Computed values

At the LDA level, ordered Sc$_{0.5}$In$_{0.5}$N (P-3m1, no. 164) shows an average volume per atom of 12 Å3/atom.